(101) face of alpha-cristobalite SiO2 carrying 4.9 hydroxyls per square nanometre as single silanols, surface O atom (bonded to Si, and to Hf of the adsorbate; 0.4 Å below the adsorbate-free surface's top heavy atom) beside the adsorbed product of the step Hf-O-H* + AlMe3 → Hf-O-AlMe2* + CH4 (earlier: HfCl4 binds at O-H and loses Cl as HCl, then H2O replaces the grafted group's Cl with OH, releasing HCl (three times)), adsorbate coverage of 0.61 per nm²
functional: r²SCAN on r²SCAN+rVV10 geometries
remark: the product may have lower forms
initial-state Bader charge of O (no core hole): -1.44 e
Bader charge of O with the core hole (hole charge included): -0.82 e

hydroxylated α-Al2O3(0001), with 15.3 bridging OH per nm², surface O atom (bonded to 2 Al, and to Si of the adsorbate; accepting an H bond from O; 0.2 Å above the adsorbate-free surface's top heavy atom) beside the adsorbed product of the step O-H* + Si(nPr)Cl3 → O-Si(nPr)Cl2* + HCl, coverage 0.73 per nm²
functional: r²SCAN on r²SCAN+rVV10 geometries
remark: the product may have lower forms
initial-state Bader charge of O (no core hole): -1.62 e
Bader charge of O with the core hole (hole charge included): -0.93 e